| formula | space group | method | result |
|---|---|---|---|
| hexagonal Rb3V2Cl9 | P63/mmc | r2SCAN+U+rVV10 | local magnetic moment on V 1.71 Bohr magnetons |
| orthorhombic FeCo14Ga | Cmmm | r2SCAN meta-GGA | local magnetic moment on Fe 2.97 Bohr magnetons; local magnetic moment on Ga -0.04 Bohr magnetons |
| orthorhombic Sr2Ni2In | Immm | r2SCAN meta-GGA | local magnetic moment on Ni 0.07 Bohr magnetons |
| monoclinic Tl2Pb2NpO6 | C2/m | r2SCAN meta-GGA | local magnetic moment on Np 1.00 Bohr magnetons |
| cubic Cs2NaEuF6 | Fm-3m | r2SCAN meta-GGA | local magnetic moment on Eu 5.87 Bohr magnetons |
| monoclinic Pu(SO4)(TeO3) | P21/c | r2SCAN+rVV10 | local magnetic moment on Pu 3.45 Bohr magnetons |
| orthorhombic TiFeSi | Pnma | r2SCAN meta-GGA | local magnetic moment on Ti -0.11 Bohr magnetons; local magnetic moment on Fe 2.21 Bohr magnetons |
| rhombohedral PaTi4S8 | R-3m | r2SCAN meta-GGA | local magnetic moment on Pa 0.20 Bohr magnetons |
| monoclinic Ag3Ni2PtO6 | C2/m | r2SCAN+U | local magnetic moment on Ni 1.57 Bohr magnetons; local magnetic moment on Pt -0.08 Bohr magnetons |
| tetragonal YNiPt2 | P4/mmm | r2SCAN meta-GGA | local magnetic moment on Y -0.04 Bohr magnetons; local magnetic moment on Ni 0.52 Bohr magnetons; local magnetic moment on Pt 0.07 Bohr magnetons |
| orthorhombic WCo5Pt6 | Cmmm | r2SCAN meta-GGA | local magnetic moment on W 0.07 Bohr magnetons |
| hexagonal Eu2PtSi3 | P6/mmm | r2SCAN meta-GGA | local magnetic moment on Pt -0.04 Bohr magnetons |
| monoclinic LiNpCl5 | C2/c | r2SCAN+rVV10 | local magnetic moment on Np 2.85 Bohr magnetons |
| tetragonal BaCoGa | P4/nmm | r2SCAN+rVV10 | local magnetic moment on Ba 0.07 Bohr magnetons |
| Rb3Tl3MnCl8 | R-3m | r2SCAN+U+rVV10 | local magnetic moment on Mn 4.54 Bohr magnetons |
| Sr6Ca2MnFe7O24 | Cmm2 | r2SCAN+U | local magnetic moment on Mn 2.83 Bohr magnetons |
| hexagonal YMgSi | P-62m | r2SCAN meta-GGA | local magnetic moment on Y 0.25 Bohr magnetons; local magnetic moment on Mg 0.07 Bohr magnetons |
| Ti5Co6Ni | Immm | r2SCAN meta-GGA | local magnetic moment on Ni 0.76 Bohr magnetons |
| tetragonal LaRuAsF | P4/nmm | r2SCAN meta-GGA | local magnetic moment on La 0.04 Bohr magnetons; local magnetic moment on Ru 0.05 Bohr magnetons |
| monoclinic CoNi2Pt | Cm | r2SCAN meta-GGA | local magnetic moment on Co 2.07 Bohr magnetons; local magnetic moment on Pt 0.34 Bohr magnetons |
| AcScRuO6 | P312 | r2SCAN meta-GGA | local magnetic moment on Ru 1.13 Bohr magnetons; local magnetic moment on O 0.06 Bohr magnetons |
| FePt4 | C2 | r2SCAN meta-GGA | local magnetic moment on Fe 3.50 Bohr magnetons |
| orthorhombic Pd2Pt2Cu | Immm | r2SCAN meta-GGA | local magnetic moment on Pd 0.24 Bohr magnetons; local magnetic moment on Pt 0.18 Bohr magnetons; local magnetic moment on Cu 0.05 Bohr magnetons |
| cubic Co8FeS8 | Fm-3m | r2SCAN meta-GGA | local magnetic moment on Co 0.14 Bohr magnetons; local magnetic moment on Fe -0.17 Bohr magnetons |
| monoclinic K2YUS4 | P2/m | r2SCAN+rVV10 | local magnetic moment on Y 0.04 Bohr magnetons; local magnetic moment on U 2.50 Bohr magnetons |
| monoclinic Li4MnPdO6 | C2 | r2SCAN+U | local magnetic moment on Mn 2.63 Bohr magnetons |
| rhombohedral PuI2F | R3m | r2SCAN+rVV10 | local magnetic moment on Pu 4.50 Bohr magnetons |
| rhombohedral Mn3CrS6 | R-3 | r2SCAN meta-GGA | local magnetic moment on Cr 3.04 Bohr magnetons; local magnetic moment on S -0.08 Bohr magnetons |
| tetragonal NbVCrRu | P4mm | r2SCAN meta-GGA | local magnetic moment on Nb -0.18 Bohr magnetons; local magnetic moment on V -0.66 Bohr magnetons; local magnetic moment on Cr 0.86 Bohr magnetons; local magnetic moment on Ru 0.14 Bohr magnetons |
| monoclinic AuF5 | C2/c | r2SCAN+rVV10 | local magnetic moment on Au 0.10 Bohr magnetons |
| KPuN2 | R-3m | r2SCAN meta-GGA | local magnetic moment on Pu 3.12 Bohr magnetons; local magnetic moment on N -0.27 Bohr magnetons |
| tetragonal MgFeRh4Ga2 | P4/mmm | r2SCAN meta-GGA | local magnetic moment on Fe 3.40 Bohr magnetons; local magnetic moment on Rh 0.33 Bohr magnetons |